First-principles data

When Ni3Co5Pt2 (space group P3m1, trigonal) (under 20 GPa) is calculated with EAM (force field), the cell volume per atom is 10.7 Å³ per atom.
We ran SevenNet-l3i5+D3(BJ) (machine-learned potential) on Ga6Cd4O12S (space group I-43m, cubic) and found that its formation energy per atom is -1.59 eV per atom.
We ran DFT (LDA) on HfFeCoIn (space group F-43m) and found that its theoretical Eg is 0.00 eV.
When TaSn2Sc3Ca3O14 (space group P321, trigonal) is calculated with TM, the me* is 0.52 m0.
We ran DFT-PBEsol on K2NiF4-type barium orthostannate (-1% [110] uniaxial strain) and found that its theoretical Eg is 2.79 eV.
We ran DFT-PBEsol on Pt2PdTi3Si3 (space group P3m1, trigonal) and found that its theoretical Eg is 0.00 eV.
When ZnCd3Se3Te (space group Pmm2, orthorhombic) is calculated with DFT-PBEsol, the bulk modulus K is 52 GPa.
When Mg2Si3 (space group Pnnm, orthorhombic) is calculated with DFT (r2SCAN) (remark: doubtful), the density of states N(E) averaged over approximately EF ± 0.2 eV is 0.432 states/eV per atom.
We ran SevenNet-l3i5 (machine-learned potential) on MnHf2Te4 (space group C2/m, monoclinic) and found that its lowest Γ-point phonon frequency excluding acoustic modes (imaginary reported as negative) is 44.62 cm⁻¹.
We ran GW (G0W0 from r2SCAN) on GaAl4AsSb4 (space group Imm2) and found that its theoretical direct gap Eg,dir is 1.559 eV.
When Ga2NiFe4 (space group R-3m, rhombohedral) is calculated with DFT (r2SCAN), the net magnetization is 1.43 Bohr magnetons per atom.
When CoCeGeH (space group P4/nmm, tetragonal) ((110) plane strained biaxially by -2.4%) is calculated with DFT-PBEsol (remark: doubtful: the average over energy may be far from the value at the Fermi level itself, and can even change the other way), the density of states N(E) averaged over approximately EF ± 0.2 eV is 1.173 states/eV per atom.